Computed values

crystal & functional & remark & result \\
\hline
Pt(111)/Ca-terminated orthorhombic perovskite-structured CaSnO₃(010) stack & r2SCAN+rVV10 with HSE06 band edges & - & n-type SBH 1.28 eV \\
I4/mcm Pt3Ge(101) on P212121 BeO2H2(101) & r2SCAN+rVV10 with HSE06 band edges & this method failed a lab check: a barrier's change between two metals on one substrate & n-type SBH 3.37 eV; p-type SBH 4.23 eV \\